{"formula": "InP", "sg": "#216", "case": "interstitial He atom at a coherent twin interface on the (111) plane, rotational twin boundary, q = 0, energies referenced to the lowest-energy site in the bulk", "xc": "PBEsol on rescaled r2SCAN geometries (VASP)", "remark": "not checked against measurements", "relative energy of the site coordinated by 3 In and 3 P atoms, 0.1 Å from the fault centre towards the anion-terminated face [eV]": -0.168}
{"formula": "Ge", "sg": "#227", "case": "Au interstitial at the (111) ISF, charge state +1, relative to its most stable bulk site", "xc": "r2SCAN (VASP)", "remark": "not checked against measurements", "E_site at d = 4.6 Å from the fault center (next to 10 Ge) [eV]": 0.228}
{"formula": "Mo", "sg": "Im-3m", "case": "solute Pb on the (110) surface, unreconstructed, with the step along [1-11], on the vicinal (5 4 -1) surface with terraces 11.5 Å wide, one Pb per 8.1 Å of step, relative to Pb in place of a top-layer Mo atom in the terrace's middle", "xc": "GGA-PBEsol", "remark": "not checked against measurements", "site energy for substitution of a step-edge Mo atom [eV]": -0.29, "E_site (solute adatom attached to the step, μ_Mo = E_bulk per atom) [eV]": -0.27, "site energy as a terrace adatom (extra Mo atom referenced to the bulk) [eV]": 0.45}
{"formula": "C", "sg": "#227", "case": "C-site V at the (111) ISF, +1 charge state, referenced to the corresponding site in the bulk", "xc": "PBEsol on rescaled r2SCAN geometries (VASP)", "remark": "not checked against measurements; a lower structure may be missing", "relative energy of the site with local hexagonal stacking at a distance of 0.3 Å from the middle of the fault [eV]": -0.455, "relative energy of the site with local hexagonal stacking at a distance of 1.8 Å from the middle of the fault [eV]": 0.329}
{"formula": "Ru", "sg": "P63/mmc", "case": "solute Mn on the (0001) surface, unreconstructed, with the B step (close-packed, with a triangular microfacet), on the vicinal (01-19) surface with terraces 10.5 Å wide on average, between A and B steps in turn, one Mn per 8.1 Å of step, relative to Mn in place of a top-layer Ru atom in the terrace's middle", "xc": "GGA-PBEsol", "remark": "not checked against measurements", "site energy for substitution of a step-edge Ru atom [eV]": -0.15, "site energy of the solute embedded in the lower terrace in place of a top-layer ruthenium atom at the step foot [eV]": 0.14, "E_site (solute adatom attached to the step, μ_Ru = E_bulk per atom) [eV]": 0.17, "site energy as a terrace adatom (extra Ru atom referenced to the bulk) [eV]": 0.86}
{"formula": "Rh", "sg": "#225", "case": "Co impurity on the (111) surface, (332) vicinal, no reconstruction, step B (close-packed, triangular microfacet), 12.3 Å terraces, 1 Co/8.0 Å of step, vs. first-layer Co_Rh at mid-terrace", "xc": "RPBE on rescaled PBEsol geometries", "remark": "not checked against measurements", "site energy for substitution of a step-edge Rh atom [eV]": -0.10, "site energy of the solute embedded in the lower terrace in place of a top-layer rhodium atom at the step foot [eV]": 0.03, "E_site (solute adatom attached to the step, μ_Rh = E_bulk per atom) [eV]": 0.31, "site energy as a terrace adatom (extra Rh atom referenced to the bulk) [eV]": 0.91}
{"formula": "Ag", "sg": "#225", "case": "Si solute atom at an Ag lattice site, coherent TB on (111),, ΔE = E(site) − E(bulk site)", "xc": "RPBE on rescaled r2SCAN geometries (VASP)", "remark": "not checked against measurements", "relative energy of the site with local hexagonal stacking at a distance of 0.0 Å from the middle of the fault [eV]": -0.017, "relative energy of the site with local cubic stacking at a distance of 2.4 Å from the middle of the fault [eV]": 0.000}
{"formula": "Al", "sg": "#225", "case": "interstitial B atom at a coherent twin interface on the (111) plane, most favorable bulk site taken as the zero of energy", "xc": "PBEsol on rescaled r2SCAN geometries (VASP)", "remark": "not checked against measurements", "E_site at d = 1.2 Å from the fault center (next to 6 Al) [eV]": -0.235}
{"formula": "AlN", "sg": "F-43m", "case": "Te on N's site at the intrinsic stacking fault on (111), charge +1, relative to its site in the bulk on the polar fault's lower-energy side", "xc": "PBEsol on rescaled r2SCAN geometries (VASP)", "remark": "not checked against measurements; uncertain by about 0.02 eV from the potential step across the fault", "site energy E_site in hexagonal (ABA) stacking at a distance of 0.3 Å from the central plane of the fault in the anion-face direction [eV]": 0.578, "E_site at d = 2.2 Å from the fault center (cation-face side, hexagonal layer) [eV]": 0.078, "E_seg (cubic stacking, 4.7 Å from the fault midplane toward the cation face) [eV]": -0.227}